DFT results

Formula; Space group; Case; Theory; Remark; Principal ²⁷Al hyperfine value (smallest in size) [MHz]; Principal ²⁷Al hyperfine value (middle in size) [MHz]; Principal ²⁷Al hyperfine value (largest in size) [MHz]
alpha-Al2O3; R-3c; F on O's site next to a vacancy of Al, charge -1, spin 1/2, about C1 symmetry, nucleus: Al with 6 O at 1.75 to 2.08 Å, 1.94 Å from the atom with the most spin; HSE; the isotropic part lacks core polarization; -12.6; -16.4; -16.5
wurtzite AlN; P63mc; C on N's site next to a vacancy of Al, charge -1, spin 1/2, about Cs symmetry, nucleus: Al with 4 N at 1.87 to 1.89 Å, 1.87 Å from the atom with the most spin, mean of 2 alike; HSE; "this charge is never the stable one; the isotropic part lacks core polarization"; -26.1; -29.6; -30.3